DFT (LDA) run on Mo1 Ta1 W2 [P4/mmm] finished: average DOS within approximately ±0.2 eV of the Fermi level = 0.377 states/eV per atom, average v_F = 8.168 10⁵ m/s
WC run on C1 Hf1 W1 [P3m1] finished: average DOS within approximately ±0.2 eV of the Fermi level = 0.358 states/eV per atom, average v_F = 2.234 10⁵ m/s
DFT-r2SCAN run on PtGe [P-3m1] finished: average DOS within approximately ±0.2 eV of the Fermi level = 0.363 states/eV per atom
DFT-PBEsol run on nickel monotelluride [P6_3/mmc], on the lattice of CrTe finished: average DOS within approximately ±0.2 eV of the Fermi level = 0.712 states/eV per atom, highest spin magnetic moment among all atomic sites = 0.000 μB
DFT-PBE run on Au1 Sb1 Sn8 [C222] (remark: doubtful: the k-mesh, or the interpolation on it, may be too coarse) finished: average DOS within approximately ±0.2 eV of the Fermi level = 0.547 states/eV per atom
DFT-PBE run on Hf1 N2 W1 [P-6m2], +1.2% biaxial strain in the (0001) plane finished: average DOS within approximately ±0.2 eV of the Fermi level = 0.351 states/eV per atom, average v_F = 2.746 10⁵ m/s, strain energy E_s = 5.160 meV per atom, direction-averaged in-plane stress σ_ip (positive for tension) = 6.240 GPa
DFT-PBE run on Co3 Fe2 Ni3 [P-4m2], -2.4% biaxial strain in the (001) plane finished: average DOS within approximately ±0.2 eV of the Fermi level = 0.814 states/eV per atom, spin polarisation in the vicinity of the Fermi level = -61.70 %, highest spin magnetic moment among all atomic sites = 2.726 μB, strain energy E_s = 10.46 meV per atom, direction-averaged in-plane stress σ_ip (positive for tension) = -6.537 GPa
DFT-PBEsol run on Fe2 Ni1 Pt1 [Pmmm], +1.6% biaxial strain in the (010) plane finished: average DOS within approximately ±0.2 eV of the Fermi level = 0.661 states/eV per atom, average v_F = 3.816 10⁵ m/s, spin polarisation in the vicinity of the Fermi level = -48.63 %, highest spin magnetic moment among all atomic sites = 2.707 μB, strain energy E_s = 5.759 meV per atom, direction-averaged in-plane stress σ_ip (positive for tension) = 4.421 GPa
DFT (LDA) run on Pt1 S2 Se2 V1 [P-3m1] finished: average DOS within approximately ±0.2 eV of the Fermi level = 0.484 states/eV per atom, spin polarisation in the vicinity of the Fermi level = 73.72 %, highest spin magnetic moment among all atomic sites = 1.230 μB
DFT-r2SCAN run on C1 Hf2 S2 [I4/mmm] (remark: doubtful) finished: average DOS within approximately ±0.2 eV of the Fermi level = 0.048 states/eV per atom
AM05 run on Ge2 Mo1 Si2 V1 [F222] finished: average DOS within approximately ±0.2 eV of the Fermi level = 0.560 states/eV per atom
DFT (LDA) run on B1 aluminium arsenide finished: average DOS within approximately ±0.2 eV of the Fermi level = 0.391 states/eV per atom, average v_F = 7.550 10⁵ m/s